DFT results

Ti3BC (Cmcm) by r²SCAN -> V/N 12.0 Å3/atom
LaPdBi (F-43m) by r²SCAN -> V/N 27.7 Å3/atom
Cu3Ti2TaO8 (C2) by r²SCAN -> V/N 12.7 Å3/atom
ScZrFe3Ru (R3m) by PBEsol -> V/N 14.2 Å3/atom
Ta4Pt5Ge5 (I-4) by r²SCAN -> V/N 19.3 Å3/atom
MnNb2N3 (P63/mmc) by r²SCAN -> V/N 10.4 Å3/atom
Ag5Fe3F14 (R-3m) by HSE06 -> V/N 14.7 Å3/atom
ZnGa2SiO6 (P2/m) by r²SCAN -> V/N 10.3 Å3/atom
Fe2GeO5 (P2/m) by HSE06 -> V/N 12.3 Å3/atom
Nb2Mn3Te (C2) by r²SCAN -> V/N 16.0 Å3/atom
La2SiN2S2 (C2221) by r2SCAN+rVV10 -> V/N 19.4 Å3/atom
Cr2CoGa (P42/mmc) by r²SCAN -> V/N 13.0 Å3/atom
Ti2MoAs5 (P-6m2) by r2SCAN+rVV10 -> V/N 19.3 Å3/atom
LiFe3Co3AsP3 (P-6m2) by r²SCAN -> V/N 12.0 Å3/atom
Bi2NbO5 (P2/c) by r2SCAN+rVV10 -> V/N 15.2 Å3/atom
Fe2PdPt (P4/mmm) by r²SCAN -> V/N 13.8 Å3/atom